Crystal & Space group & System & Method & Volume [Å³ per atom] \\
\hline
Ti₃S₂Se₄ & P3m1, no. 156 & (0001) in-plane biaxial strain of -0.5% & BEEF-vdW & 22.8 \\